{"formula": "ordered TiTa0.5Nb0.5Ru2", "sg": "No. 123", "case": "+2% (001) biaxial strain", "xc": "DFT-PBEsol", "lattice constant a [Å]": 4.463, "lattice constant c [Å]": 6.069, "density [g/cm³]": 10.63, "mean distance to the nearest neighbour [Å]": 2.697, "shortest distance from Ru to its first shell of neighbours [Å]": 2.695, "longest distance from Ru to its first shell of neighbours [Å]": 2.702}
{"formula": "AlCuPt", "sg": "No. 156", "xc": "DFT-r2SCAN", "remark": "doubtful: it includes the strain energy of another functional's geometry", "formation energy [eV/atom]": -0.37}
{"formula": "Zr2Ba2Ge3O12", "sg": "No. 148", "xc": "PET-OMat-S (machine-learned potential)", "remark": "without LO-TO splitting", "highest zone-center phonon [cm-1]": 672}
{"formula": "rock-salt aluminum antimonide", "sg": "No. 225", "xc": "DFT-PBE", "density [g/cm³]": 5.197, "mean distance to the nearest neighbour [Å]": 2.875, "lattice constant a [Å]": 5.750, "mean distance from the Al site to its 6 nearest neighbours [Å]": 2.875, "experimental value": "AlSb (zincblende, F-43m): density = 4.279 g/cm³"}
{"formula": "ordered Cd0.5Zn0.5Se", "sg": "No. 160", "xc": "MACE-MPA-0 (machine-learned potential)", "volume [Å³/atom]": 26.8}
{"formula": "Ni2Pd", "sg": "No. 71", "case": "-0.75% [001] uniaxial strain", "xc": "DFT-PBE", "magnetic moment [μB/atom]": 0.59}
{"formula": "Li2CdSiS4", "sg": "I-4", "case": "-3% uniaxial strain along [001]", "xc": "DFT-PBE", "energy relative to the unstrained cell [meV/atom]": 1.636, "uniaxial stress, positive in tension [GPa]": -0.785}
{"formula": "B3 zinc(II) oxide", "xc": "DFT-PBEsol", "Poisson's ratio (Hill average)": 0.375, "longitudinal speed of sound in a polycrystal [km/s]": 5.889, "transverse speed of sound in a polycrystal [km/s]": 2.633, "elastic Debye temperature [K]": 388.0, "experimental value": "ZnO (P63mc): Poisson's ratio = 0.348 (ceramic, 298 K, 1.8% porosity), longitudinal speed of sound = 6.33 km/s; ZnO (wurtzite, P63mc): transverse speed of sound = 2945 m/s, Debye temperature = 400 K (300 K)"}
{"formula": "SiPCl", "sg": "No. 1", "case": "under uniaxial strain of +1.6% in the [001] direction, other dimensions fixed", "xc": "r²SCAN+D3(BJ)", "mean distance to the nearest neighbour [Å]": 2.078, "shortest distance from Si to its first shell of neighbours [Å]": 2.051, "longest distance from Si to its first shell of neighbours [Å]": 2.149}
{"formula": "YAlO3 (yttrium orthoaluminate)", "sg": "No. 155", "xc": "GW (G₀W₀@PBE)", "calculated band gap [eV]": 6.13}
{"formula": "CdEuGeSe4", "sg": "No. 40", "xc": "PBE+U", "formation energy [eV/atom]": -1.16}
{"formula": "ordered MoS1.5Te0.5", "sg": "No. 44", "xc": "vdW-DF-cx", "remark": "doubtful: it includes the strain energy of another functional's geometry", "formation energy [eV/atom]": -0.88}